an isolated pair of neutral O and Mn atoms, lowest electronic state found, classical scattering by the repulsive part of the potential, by centre-of-mass energy by scalar-relativistic LDA (remark: not checked against measurements) => σMT(E = 100 eV) 1.90 Å², σMT(E = 300 eV) 1.15 Å², σMT(E = 1000 eV) 0.579 Å², σMT(E = 3000 eV) 0.246 Å²
isolated neutral Ba–Lu atom pair, lowest electronic state found, classical scattering by the repulsive part of the potential, by centre-of-mass energy by scalar-relativistic CCSD(T) (remark: not checked against measurements; less sure, as one determinant describes the pair poorly) => σMT(E = 100 eV) 5.90 Å², σMT(E = 300 eV) 3.72 Å², σMT(E = 1000 eV) 2.11 Å²
isolated neutral H–F atom pair, lowest electronic state found, classical scattering by the repulsive part of the potential, by centre-of-mass energy by scalar-relativistic ωB97M-V (remark: not checked against measurements) => σMT(E = 100 eV) 0.362 Å², σMT(E = 300 eV) 0.156 Å², σMT(E = 1000 eV) 0.0423 Å²
isolated neutral N–Sr atom pair, lowest electronic state found, classical scattering by the repulsive part of the potential, by centre-of-mass energy by scalar-relativistic r2SCAN (remark: not checked against measurements) => σMT(E = 100 eV) 2.57 Å², σMT(E = 300 eV) 1.53 Å², σMT(E = 1000 eV) 0.714 Å², σMT(E = 3000 eV) 0.312 Å²
isolated neutral Al–Cl atom pair, lowest electronic state found, classical scattering by the repulsive part of the potential, by centre-of-mass energy by scalar-relativistic ωB97M-V (remark: not checked against measurements) => σMT(E = 100 eV) 3.03 Å², σMT(E = 300 eV) 1.58 Å², σMT(E = 1000 eV) 0.718 Å², σMT(E = 3000 eV) 0.293 Å²
isolated system of two neutral phosphorus atoms, lowest electronic state found, classical scattering by the repulsive part of the potential, by centre-of-mass energy by scalar-relativistic ωB97M-V (remark: not checked against measurements) => σMT(E = 100 eV) 3.00 Å², σMT(E = 300 eV) 1.60 Å², σMT(E = 1000 eV) 0.727 Å², σMT(E = 3000 eV) 0.298 Å²
isolated neutral Al–W atom pair, lowest electronic state found, classical scattering by the repulsive part of the potential, by centre-of-mass energy by scalar-relativistic LDA (remark: not checked against measurements) => σMT(E = 100 eV) 3.84 Å², σMT(E = 300 eV) 2.33 Å², σMT(E = 1000 eV) 1.20 Å², σMT(E = 3000 eV) 0.608 Å²
isolated neutral Mn–In atom pair, lowest electronic state found, classical scattering by the repulsive part of the potential, by centre-of-mass energy by scalar-relativistic r2SCAN (remark: not checked against measurements) => σMT(E = 100 eV) 4.46 Å², σMT(E = 300 eV) 2.69 Å², σMT(E = 1000 eV) 1.43 Å², σMT(E = 3000 eV) 0.761 Å²
an isolated pair of neutral Al and Y atoms, lowest electronic state found, classical scattering by the repulsive part of the potential, by centre-of-mass energy by scalar-relativistic MP2 (remark: not checked against measurements) => σMT(E = 100 eV) 3.90 Å², σMT(E = 300 eV) 2.17 Å², σMT(E = 1000 eV) 1.03 Å², σMT(E = 3000 eV) 0.481 Å²
an isolated pair of neutral Ar and Rh atoms, lowest electronic state found, classical scattering by the repulsive part of the potential, by centre-of-mass energy by scalar-relativistic LDA (remark: not checked against measurements) => σMT(E = 100 eV) 3.78 Å², σMT(E = 300 eV) 2.37 Å², σMT(E = 1000 eV) 1.28 Å², σMT(E = 3000 eV) 0.627 Å²
isolated neutral O–In atom pair, lowest electronic state found, classical scattering by the repulsive part of the potential, by centre-of-mass energy by scalar-relativistic Hartree-Fock (remark: not checked against measurements) => σMT(E = 100 eV) 3.04 Å², σMT(E = 300 eV) 1.76 Å², σMT(E = 1000 eV) 0.875 Å², σMT(E = 3000 eV) 0.399 Å²
isolated neutral In–Au atom pair, lowest electronic state found, classical scattering by the repulsive part of the potential, by centre-of-mass energy by scalar-relativistic r2SCAN (remark: not checked against measurements) => σMT(E = 100 eV) 5.75 Å², σMT(E = 300 eV) 3.78 Å², σMT(E = 1000 eV) 2.17 Å², σMT(E = 3000 eV) 1.22 Å²
isolated neutral Ti–Os atom pair, lowest electronic state found, classical scattering by the repulsive part of the potential, by centre-of-mass energy by scalar-relativistic MP2 (remark: not checked against measurements; far from CCSD(T), as second order isn't enough) => σMT(E = 100 eV) 3.84 Å², σMT(E = 300 eV) 2.59 Å², σMT(E = 1000 eV) 1.51 Å², σMT(E = 3000 eV) 0.814 Å²
isolated neutral Pd–In atom pair, lowest electronic state found, classical scattering by the repulsive part of the potential, by centre-of-mass energy by scalar-relativistic MP2 (remark: not checked against measurements) => σMT(E = 100 eV) 5.31 Å², σMT(E = 300 eV) 3.44 Å²
isolated neutral H–Re atom pair, lowest electronic state found, classical scattering by the repulsive part of the potential, by centre-of-mass energy by scalar-relativistic LDA (remark: not checked against measurements) => σMT(E = 100 eV) 1.18 Å², σMT(E = 300 eV) 0.586 Å², σMT(E = 1000 eV) 0.227 Å², σMT(E = 3000 eV) 0.0841 Å²
isolated neutral N–Br atom pair, lowest electronic state found, classical scattering by the repulsive part of the potential, by centre-of-mass energy by scalar-relativistic CCSD(T) (remark: not checked against measurements; less sure, as one determinant describes the pair poorly) => σMT(E = 1000 eV) 0.669 Å², σMT(E = 3000 eV) 0.292 Å²
isolated neutral N–P atom pair, lowest electronic state found, classical scattering by the repulsive part of the potential, by centre-of-mass energy by scalar-relativistic Hartree-Fock (remark: not checked against measurements) => σMT(E = 100 eV) 2.05 Å², σMT(E = 300 eV) 1.05 Å², σMT(E = 1000 eV) 0.430 Å², σMT(E = 3000 eV) 0.166 Å²
isolated neutral B–V atom pair, lowest electronic state found, classical scattering by the repulsive part of the potential, by centre-of-mass energy by scalar-relativistic ωB97M-V (remark: not checked against measurements) => σMT(E = 100 eV) 1.80 Å², σMT(E = 300 eV) 1.01 Å², σMT(E = 1000 eV) 0.423 Å², σMT(E = 3000 eV) 0.166 Å²
an isolated pair of neutral K and Hf atoms, lowest electronic state found, classical scattering by the repulsive part of the potential, by centre-of-mass energy by scalar-relativistic LDA (remark: not checked against measurements) => σMT(E = 100 eV) 4.27 Å², σMT(E = 300 eV) 2.60 Å², σMT(E = 1000 eV) 1.40 Å², σMT(E = 3000 eV) 0.728 Å²
isolated system of two neutral fluorine atoms, lowest electronic state found, classical scattering by the repulsive part of the potential, by centre-of-mass energy by scalar-relativistic PBE0 (remark: not checked against measurements) => σMT(E = 100 eV) 1.41 Å², σMT(E = 300 eV) 0.802 Å², σMT(E = 1000 eV) 0.353 Å², σMT(E = 3000 eV) 0.128 Å²
isolated neutral Si–Hf atom pair, lowest electronic state found, classical scattering by the repulsive part of the potential, by centre-of-mass energy by scalar-relativistic PBE0 (remark: not checked against measurements) => σMT(E = 100 eV) 3.93 Å², σMT(E = 300 eV) 2.40 Å², σMT(E = 1000 eV) 1.23 Å², σMT(E = 3000 eV) 0.625 Å²
an isolated pair of neutral Ca and La atoms, lowest electronic state found, classical scattering by the repulsive part of the potential, by centre-of-mass energy by scalar-relativistic ωB97M-V (remark: not checked against measurements) => σMT(E = 100 eV) 4.88 Å², σMT(E = 300 eV) 2.90 Å², σMT(E = 1000 eV) 1.46 Å², σMT(E = 3000 eV) 0.740 Å²
isolated neutral Co–Ni atom pair, lowest electronic state found, classical scattering by the repulsive part of the potential, by centre-of-mass energy by scalar-relativistic MP2 (remark: not checked against measurements; less sure, as one determinant describes the pair poorly; far from CCSD(T), as second order isn't enough) => σMT(E = 100 eV) 3.11 Å², σMT(E = 300 eV) 1.96 Å², σMT(E = 1000 eV) 1.06 Å², σMT(E = 3000 eV) 0.566 Å²
isolated neutral Be–Cs atom pair, lowest electronic state found, classical scattering by the repulsive part of the potential, by centre-of-mass energy by scalar-relativistic r2SCAN (remark: not checked against measurements) => σMT(E = 100 eV) 2.92 Å², σMT(E = 300 eV) 1.49 Å², σMT(E = 1000 eV) 0.645 Å², σMT(E = 3000 eV) 0.261 Å²
isolated neutral Ni–Sn atom pair, lowest electronic state found, classical scattering by the repulsive part of the potential, by centre-of-mass energy by scalar-relativistic CCSD(T) (remark: not checked against measurements; a point of its curve is missing) => σMT(E = 100 eV) 4.34 Å², σMT(E = 300 eV) 2.78 Å²
isolated neutral S–La atom pair, lowest electronic state found, classical scattering by the repulsive part of the potential, by centre-of-mass energy by scalar-relativistic Hartree-Fock (remark: not checked against measurements) => σMT(E = 100 eV) 4.80 Å², σMT(E = 300 eV) 2.84 Å², σMT(E = 1000 eV) 1.37 Å², σMT(E = 3000 eV) 0.660 Å²
isolated neutral Cl–Sc atom pair, lowest electronic state found, classical scattering by the repulsive part of the potential, by centre-of-mass energy by scalar-relativistic PBE0 (remark: not checked against measurements) => σMT(E = 100 eV) 3.39 Å², σMT(E = 300 eV) 1.97 Å², σMT(E = 1000 eV) 0.909 Å², σMT(E = 3000 eV) 0.399 Å²
isolated neutral N–Ba atom pair, lowest electronic state found, classical scattering by the repulsive part of the potential, by centre-of-mass energy by scalar-relativistic r2SCAN (remark: not checked against measurements) => σMT(E = 100 eV) 3.06 Å², σMT(E = 300 eV) 1.83 Å², σMT(E = 1000 eV) 0.872 Å², σMT(E = 3000 eV) 0.392 Å²
isolated neutral As–Rh atom pair, lowest electronic state found, classical scattering by the repulsive part of the potential, by centre-of-mass energy by scalar-relativistic CCSD(T) (remark: not checked against measurements) => σMT(E = 100 eV) 4.37 Å², σMT(E = 300 eV) 2.85 Å², σMT(E = 1000 eV) 1.55 Å², σMT(E = 3000 eV) 0.823 Å²
isolated neutral P–Ir atom pair, lowest electronic state found, classical scattering by the repulsive part of the potential, by centre-of-mass energy by scalar-relativistic Hartree-Fock (remark: not checked against measurements) => σMT(E = 100 eV) 3.97 Å², σMT(E = 300 eV) 2.51 Å², σMT(E = 1000 eV) 1.34 Å², σMT(E = 3000 eV) 0.682 Å²
an isolated pair of neutral H and I atoms, lowest electronic state found, classical scattering by the repulsive part of the potential, by centre-of-mass energy by scalar-relativistic r2SCAN (remark: not checked against measurements) => σMT(E = 100 eV) 1.23 Å², σMT(E = 300 eV) 0.569 Å², σMT(E = 1000 eV) 0.211 Å², σMT(E = 3000 eV) 0.0681 Å²
isolated neutral He–Re atom pair, lowest electronic state found, classical scattering by the repulsive part of the potential, by centre-of-mass energy by scalar-relativistic ωB97M-V (remark: not checked against measurements) => σMT(E = 100 eV) 1.72 Å², σMT(E = 300 eV) 0.907 Å², σMT(E = 1000 eV) 0.392 Å², σMT(E = 3000 eV) 0.158 Å²